Computed values

(-221)-oriented Ni6IrZn3Ga2 surface (P1, triclinic), no spin
functional: r²SCAN
surface energy σ: 1.70 J/m^2

ZnInGeAs3 (Cm, monoclinic)
functional: the study of doping limits (r2SCAN+rVV10, against HSE06's band edges)
n-type doping limit (E_CBM − EF): -0.25 eV
p-type pinning level E_pin − E_VBM: -0.25 eV
doping limit (lesser of n-type and p-type): -0.25 eV

BeAl4B2O10 (Pc, monoclinic)
functional: r²SCAN
mean atomic volume: 8.2 Å³/atom

Sr4Bi6O19 (I23)
functional: r2SCAN+rVV10
ρ: 7.10 g/cm³
energy relative to competing phases: 72 meV per atom
atomisation energy per atom: 4.31 eV atom⁻¹

SnGeO4 (P21/c, monoclinic)
functional: HSE
calculated E_gap: 3.05 eV

Ni2Pt3 (P-1)
functional: r²SCAN
remark: 72% if the elements aren't told apart
Wulff area ratio A_{hkl}/A_total for the dominant form: 20 %

MnScTiO4 (Imma)
functional: r²SCAN
net magnetic moment μ: 0.00 μB/atom

Ba12Ga3O4 (Im-3, cubic)
functional: r2SCAN+rVV10
enthalpy of formation: -1.34 eV atom⁻¹

ScZr3C3N (P4/mmm, tetragonal)
functional: r²SCAN
net magnetic moment μ: 0.00 μB/atom

AgAu2 (Immm, orthorhombic)
functional: r²SCAN
net magnetic moment μ: 0.00 μB/atom

Ni3Cu2Be4In (P4/nmm, tetragonal)
functional: r²SCAN
ρ: 6.82 g/cm³
atomisation energy per atom: 4.19 eV atom⁻¹
DOS(EF): 0.33 per eV per atom

LuNiGe (Pnma), (101) surface
functional: RPBE
CO adsorption energy using the revised PBE functional of Hammer, Hansen and Nørskov: -1.59 eV

PaOs2Si2 (I4/mmm, tetragonal)
functional: r²SCAN
compression modulus: 215 GPa

LuY2CuO6 (Cmme, orthorhombic)
functional: r²SCAN
mean atomic volume: 12.7 Å³/atom

(110)-oriented Sn3Te surface (P4/mmm, tetragonal)
functional: r2SCAN+rVV10
surface energy σ: 0.44 J/m^2

Rb3La2AuS4 (P21/m, monoclinic)
functional: r²SCAN
net magnetic moment μ: 0.00 μB/atom